Ba7GaB6O18 in #148
functional: DFT (r2SCAN)
mean atoms-in-molecules (AIM) basin volume for Ba: 24.0 Å3
mean atoms-in-molecules (AIM) basin volume for Ga: 7.2 Å3
mean atoms-in-molecules (AIM) basin volume for B: 1.6 Å3
mean atoms-in-molecules (AIM) basin volume for O: 15.8 Å3

FeMoAs2 in #26
functional: DFT (r2SCAN)
mean atoms-in-molecules (AIM) basin volume for Mo: 14.5 Å3
mean atoms-in-molecules (AIM) basin volume for Fe: 11.2 Å3
mean atoms-in-molecules (AIM) basin volume for As: 17.9 Å3